Simulation summary

TiNb2TaC4 (space group #47); DFT-PBEsol; room-temperature resistivity: 16.5 micro-ohm cm
LaTiNi2Ge2 (space group #164); DFT-PBEsol; room-temperature resistivity: 40.4 micro-ohm cm
Y3InO (space group #221); DFT-r2SCAN; room-temperature resistivity: 31.0 micro-ohm cm
RuCo2NiSi8 (space group #123), +2% biaxial strain in the (001) plane; DFT-r2SCAN; room-temperature resistivity: 38.2 micro-ohm cm
Mg3Cu4Al (space group P4/mmm), on the lattice of Mg3Rh4Al; DFT-r2SCAN; room-temperature resistivity: 5.3 micro-ohm cm
NbZr3C4 (space group #47), on the lattice of NbTi3C4; DFT-r2SCAN; room-temperature resistivity: 10.4 micro-ohm cm
CaRu2C2 (space group #70); DFT-r2SCAN; room-temperature resistivity: 30.7 micro-ohm cm
LaPt3B (space group P4mm); DFT-PBEsol; room-temperature resistivity: 8.2 micro-ohm cm
NbW (space group #35); DFT-PBEsol; room-temperature resistivity: 6.7 micro-ohm cm
VNiGa (space group #107); DFT-PBEsol; room-temperature resistivity: 21.6 micro-ohm cm
CuGaAl2 (space group #63); DFT-PBEsol; room-temperature resistivity: 10.1 micro-ohm cm
MoRh2 (space group Immm); DFT-PBEsol; room-temperature resistivity: 20.5 micro-ohm cm
MoSiSb (space group #107); DFT-r2SCAN; room-temperature resistivity: 21.6 micro-ohm cm
V2CSi (space group Pmn21); DFT-r2SCAN; room-temperature resistivity: 39.3 micro-ohm cm
LaScSe2 (space group #166); DFT-r2SCAN; room-temperature resistivity: 31.6 micro-ohm cm
ZrCu2Si2 (space group I4/mmm); DFT-r2SCAN; room-temperature resistivity: 25.9 micro-ohm cm